Q: What does WC give for a (110)-oriented surface of stishovite (silicon dioxide) (11.8 Å slab)?
A: The electron affinity χ is 4.04 eV.
Experiment gives SiO2 (phase not stated) an electron affinity of 0.9 eV.

Task: estimate the PET-OMat-S (machine-learned potential) result for Co1 Hf1 Ni1 Si2 (P4/nmm, No. 129) (remark: without LO-TO splitting).
Answer: highest-frequency Γ mode without LO–TO splitting 509 1/cm